{"formula": "anatase-type zirconium(IV) oxide(1 0 0) surface", "case": "8.1 Å film", "xc": "PBE", "surface energy per unit area [J m-2]": 0.83, "expt.": "ZrO2 (amorphous): mean surface energy = 0.5 J/m² (surface in air, drop solution calorimetry)"}
{"formula": "Pd1 Zn1(11-20) surface", "sg": "R-3m", "case": "7.1 Å film", "xc": "LDA", "surface energy per unit area [J m-2]": 1.69}
{"formula": "Al2PAs", "sg": "R3m", "case": "(11-20) surface, 3.9 Å film", "xc": "SevenNet-0 (machine-learned potential)", "surface energy per unit area [J m-2]": 0.56}
{"formula": "palladium ditelluride(0 0 1) surface", "sg": "Pa-3", "case": "16.7 Å film", "xc": "PBE", "surface energy per unit area [J m-2]": 0.23}
{"formula": "Al1 Ga2 Sb3(11-20) surface", "sg": "P3m1", "case": "8.8 Å film", "xc": "SCAN", "remark": "doubtful: it includes the strain energy of another functional's geometry", "surface energy per unit area [J m-2]": 0.60}
{"formula": "iron palladium(11-20) surface", "sg": "R-3m", "case": "8.0 Å film", "xc": "LDA", "remark": "doubtful: it includes the strain energy of another functional's geometry", "surface energy per unit area [J m-2]": 2.23}
{"formula": "In2GaTe2Se", "sg": "P3m1", "case": "(11-20) surface, 6.3 Å film", "xc": "PBEsol", "surface energy per unit area [J m-2]": 0.38}
{"formula": "Cs2 Se3(1 0 0) surface", "sg": "Cmc21", "case": "8.1 Å film", "xc": "PET-OMAD-S (machine-learned potential)", "surface energy per unit area [J m-2]": 0.17}
{"formula": "B1 O1 W4(1 0 0) surface", "sg": "I-4m2", "case": "6.5 Å film", "xc": "LDA", "remark": "doubtful: it includes the strain energy of another functional's geometry", "surface energy per unit area [J m-2]": 2.44}
{"formula": "V2WC3", "sg": "P-62c", "case": "(10-10) surface, 8.5 Å film", "xc": "PBE", "remark": "doubtful: it includes the strain energy of another functional's geometry", "surface energy per unit area [J m-2]": 2.92}
{"formula": "NbW2Mo3", "sg": "C2/m", "case": "(100) surface, 9.5 Å film", "xc": "MACE-MPA-0 (machine-learned potential)", "surface energy per unit area [J m-2]": 3.79}
{"formula": "GaAlAs2", "sg": "Pmn21", "case": "(110) surface, 7.2 Å film", "xc": "PBEsol", "surface energy per unit area [J m-2]": 1.10}